{"compound": "CaHBr2", "space_group": "P-1", "system": "Cl substituting for Br (site 2 of 2), 1 in 16", "method": "WC", "remark": "doubtful: it includes the strain energy of another functional's geometry", "energy of substitution [eV]": -0.4}
{"compound": "Na2Al2SSe3", "space_group": "C2", "system": "Sb substituting for S, 1 in 6", "method": "PBEsol", "energy of substitution [eV]": 3.3}
{"compound": "Ba2SrTeO6", "space_group": "R-3", "system": "Y substituting for Ba, 1 in 8", "method": "PBEsol", "remark": "doubtful", "energy of substitution [eV]": 0.7}
{"compound": "Li2MgIr", "space_group": "P-43m", "system": "Ca substituting for Mg (next to 4 Ir, 4 Li and 6 Mg), 1 in 8", "method": "LDA", "remark": "doubtful: it includes the strain energy of another functional's geometry", "energy of substitution [eV]": 0.4}